Computed values

Formula	Symmetry	System	Theory	Remark	Result
Ca2Pd3Sb2(1 0 0) surface	#12	film 9.9 angstroms in thickness	r2SCAN	-	vacuum work function 3.7 eV
La2Cu4Ga3Sn	#115	neutral Cu-on-Ga antisite (Cu_{Ga}) (5-fold site), calculated in a cell of 30 atoms	PBEsol	-	DOS near EF (about ±0.4 eV) 0.553 states/eV per atom
Ca7CuPt2O12	#5	-	HSE06	doubtful	computed max. energy gap near EF 3.167 eV
HfCrRuAl	#216	neutral Ru-site vacancy (V_{Ru}), 32-atom simulation cell, with respect to the elemental phases	HSE06	doubtful: it includes the strain energy of another functional's geometry	formation energy E_f 3.6 eV
Ba4Ga	#87	neutral Ba-site vacancy (V_{Ba}), 25-atom cell, Ga-rich growth conditions	PBEsol	-	formation energy E_f 1.0 eV
Y2Pt2In3(1 1 0) surface	#12	film 11.9 angstroms in thickness	HSE06	-	vacuum work function 3.4 eV
CuFeSb	-	(11-20) film, about 8 Å thick, with Au for the outermost Cu	r2SCAN	-	computed VBM–CBM gap 0.0 eV
Na2AcYS4	#10	-	vdW-DF2	-	computed max. energy gap near EF 2.547 eV; computed E_gap (HOMO-LUMO) 2.547 eV
CsCl-type PdAl	-	Ge incorporated on the Pd sublattice (Ge_{Pd}), 1-in-16 replacement	r2SCAN	-	unit cell dimension a 3.060 Å; average of the 8 shortest interatomic distances from the doping site 2.719 Å; ΔV_atom/V_atom 0.842 %
PdPtSb2	#164	Sn incorporated on the Sb sublattice (Sn_{Sb}), 1-in-18 replacement	WC	doubtful: it includes the strain energy of another functional's geometry	energy of substitution -0.3 eV
YMoN3(0 1 0) surface	#40	film 14.4 angstroms in thickness	HSE06	-	electron affinity 3.1 eV
MnBr2	P63mc	sheet, 3 layers	rev-vdW-DF2	-	magnetization M 1.7 μB/atom